Calculated properties

Mg2Rh4AlSn (P4/mmm) by r2SCAN => unscreened Drude plasma energy 4.65 eV, minimum unscreened ħω_p over polarizations 4.58 eV, lowest bulk plasmon energy 18.28 eV, localized surface plasmon resonance quality factor −ε1/ε2 at 633 nm 0.04, solar absorptance at zero transmittance 45 %, VLT (10 nm film) 26 %
Mg2Pd3Ga (Cmmm) by r2SCAN => unscreened Drude plasma energy 6.93 eV, minimum unscreened ħω_p over polarizations 6.70 eV, lowest bulk plasmon energy 12.60 eV, localized surface plasmon resonance quality factor −ε1/ε2 at 633 nm 1.4, solar absorptance at zero transmittance 26 %, VLT (10 nm film) 52 %
Mg4Pd3Cu (R-3m) by r2SCAN => unscreened Drude plasma energy 7.74 eV, minimum unscreened ħω_p over polarizations 7.49 eV, lowest bulk plasmon energy 12.28 eV, localized surface plasmon resonance quality factor −ε1/ε2 at 633 nm 2.1, solar absorptance at zero transmittance 20 %, VLT (10 nm film) 48 %
Mg3Au (P6_3cm) by r2SCAN => unscreened Drude plasma energy 5.42 eV, minimum unscreened ħω_p over polarizations 4.66 eV, localized surface plasmon resonance quality factor −ε1/ε2 at 633 nm 0.65, solar absorptance at zero transmittance 28 %, VLT (10 nm film) 18 %, ⟨ε2^inter⟩ (800–2500 nm) 35
La4PtTe3 (Cmmm) by r2SCAN+rVV10 => unscreened Drude plasma energy 2.31 eV, minimum unscreened ħω_p over polarizations 1.54 eV, lowest bulk plasmon energy 13.47 eV, solar absorptance at zero transmittance 63 %, VLT (10 nm film) 68 %, energy width ΔE of the hyperbolic window 0.00 eV
LaMg2InGe (I4mm) by r2SCAN => unscreened Drude plasma energy 3.57 eV, minimum unscreened ħω_p over polarizations 3.32 eV, lowest bulk plasmon energy 12.51 eV, solar absorptance at zero transmittance 44 %, VLT (10 nm film) 25 %, energy width ΔE of the hyperbolic window 0.00 eV
Bi3AsSe2 (C2/c) by r2SCAN+rVV10 => unscreened Drude plasma energy 6.57 eV, minimum unscreened ħω_p over polarizations 4.98 eV, lowest bulk plasmon energy 6.42 eV, localized surface plasmon resonance quality factor −ε1/ε2 at 633 nm 0.48, solar absorptance at zero transmittance 24 %, VLT (10 nm film) 11 %
Hf2MoZn (P4/mmm) by r2SCAN => unscreened Drude plasma energy 4.85 eV, minimum unscreened ħω_p over polarizations 4.16 eV, lowest bulk plasmon energy 18.62 eV, solar absorptance at zero transmittance 45 %, VLT (10 nm film) 28 %, energy width ΔE of the hyperbolic window 0.00 eV
Y2Ir12Si7 (P-3) by r2SCAN => unscreened Drude plasma energy 2.07 eV, minimum unscreened ħω_p over polarizations 1.75 eV, lowest bulk plasmon energy 22.37 eV, solar absorptance at zero transmittance 46 %, VLT (10 nm film) 20 %, energy width ΔE of the hyperbolic window 0.00 eV
CuPdOSe (P4/nmm) by r2SCAN => unscreened Drude plasma energy 3.37 eV, lowest bulk plasmon energy 12.76 eV, solar absorptance at zero transmittance 52 %, VLT (10 nm film) 31 %, energy width ΔE of the hyperbolic window 0.00 eV, ⟨ε2^inter⟩ (800–2500 nm) 15
ZrPd5Ge (P4/mmm) by r2SCAN => unscreened Drude plasma energy 2.87 eV, minimum unscreened ħω_p over polarizations 2.74 eV, solar absorptance at zero transmittance 43 %, VLT (10 nm film) 13 %, energy width ΔE of the hyperbolic window 0.00 eV, ⟨ε2^inter⟩ (800–2500 nm) 23
Ag5AsSe6 (C2/m) by r2SCAN => unscreened Drude plasma energy 3.47 eV, minimum unscreened ħω_p over polarizations 3.17 eV, lowest bulk plasmon energy 2.02 eV, transparency window width above the plasmon energy 0.00 eV, solar absorptance at zero transmittance 43 %, VLT (10 nm film) 48 %
MgCu3Au4 (Pmma) by r2SCAN => unscreened Drude plasma energy 7.00 eV, minimum unscreened ħω_p over polarizations 6.84 eV, localized surface plasmon resonance quality factor −ε1/ε2 at 633 nm 1.6, solar absorptance at zero transmittance 21 %, VLT (10 nm film) 40 %, energy width ΔE of the hyperbolic window 0.00 eV
Y2PdSn (P2_1/m) by r2SCAN => unscreened Drude plasma energy 1.88 eV, minimum unscreened ħω_p over polarizations 1.06 eV, lowest bulk plasmon energy 12.91 eV, localized surface plasmon resonance quality factor −ε1/ε2 at 633 nm 0.13, solar absorptance at zero transmittance 48 %, VLT (10 nm film) 33 %
Sc2IrAl (P4/mmm) by r2SCAN => unscreened Drude plasma energy 4.56 eV, minimum unscreened ħω_p over polarizations 3.78 eV, lowest bulk plasmon energy 14.41 eV, solar absorptance at zero transmittance 46 %, VLT (10 nm film) 21 %, energy width ΔE of the hyperbolic window 0.00 eV
Sc6PdAs2Se3 (C2/m) by r2SCAN => unscreened Drude plasma energy 2.53 eV, minimum unscreened ħω_p over polarizations 1.93 eV, lowest bulk plasmon energy 16.61 eV, solar absorptance at zero transmittance 56 %, VLT (10 nm film) 49 %, energy width ΔE of the hyperbolic window 0.00 eV
BaPt2SnAs (P2_1/m) by r2SCAN => unscreened Drude plasma energy 4.08 eV, minimum unscreened ħω_p over polarizations 2.33 eV, lowest bulk plasmon energy 12.19 eV, localized surface plasmon resonance quality factor −ε1/ε2 at 633 nm 0.46, solar absorptance at zero transmittance 42 %, VLT (10 nm film) 36 %
LaY2Al3 (P4/mmm) by r2SCAN => unscreened Drude plasma energy 3.17 eV, minimum unscreened ħω_p over polarizations 2.40 eV, lowest bulk plasmon energy 12.91 eV, localized surface plasmon resonance quality factor −ε1/ε2 at 633 nm 0.12, solar absorptance at zero transmittance 40 %, VLT (10 nm film) 17 %
La2Rh3CuGe4 (P-4m2) by r2SCAN => unscreened Drude plasma energy 4.18 eV, minimum unscreened ħω_p over polarizations 2.55 eV, lowest bulk plasmon energy 15.27 eV, localized surface plasmon resonance quality factor −ε1/ε2 at 633 nm 0.37, solar absorptance at zero transmittance 40 %, VLT (10 nm film) 40 %
Sc3ZrCo4 (P4/mmm) by r2SCAN => unscreened Drude plasma energy 4.61 eV, minimum unscreened ħω_p over polarizations 4.54 eV, lowest bulk plasmon energy 14.05 eV, solar absorptance at zero transmittance 50 %, VLT (10 nm film) 24 %, energy width ΔE of the hyperbolic window 0.00 eV
Pd6Pt5In (Cmmm) by r2SCAN => unscreened Drude plasma energy 5.00 eV, minimum unscreened ħω_p over polarizations 4.47 eV, localized surface plasmon resonance quality factor −ε1/ε2 at 633 nm 0.90, solar absorptance at zero transmittance 25 %, VLT (10 nm film) 22 %, energy width ΔE of the hyperbolic window 0.00 eV
CaZrTaIr2 (I-4m2) by r2SCAN => unscreened Drude plasma energy 3.52 eV, minimum unscreened ħω_p over polarizations 3.42 eV, lowest bulk plasmon energy 14.04 eV, solar absorptance at zero transmittance 52 %, VLT (10 nm film) 38 %, energy width ΔE of the hyperbolic window 0.00 eV
La8PdAl2 (C2/m) by r2SCAN => unscreened Drude plasma energy 2.26 eV, minimum unscreened ħω_p over polarizations 2.00 eV, lowest bulk plasmon energy 11.33 eV, localized surface plasmon resonance quality factor −ε1/ε2 at 633 nm 0.35, solar absorptance at zero transmittance 35 %, VLT (10 nm film) 20 %
CaSc5Pd6 (Cmmm) by r2SCAN => unscreened Drude plasma energy 5.66 eV, minimum unscreened ħω_p over polarizations 5.32 eV, lowest bulk plasmon energy 10.72 eV, localized surface plasmon resonance quality factor −ε1/ε2 at 633 nm 0.93, solar absorptance at zero transmittance 36 %, VLT (10 nm film) 54 %